DFT results

Calculations on Ag2V2O7 in No. 2 with r²SCAN+U yield a formation energy from the elements of -1.5 eV atom⁻¹.
Calculations on Ti3Ge in No. 63 with r²SCAN yield a formation energy from the elements of -0.5 eV atom⁻¹.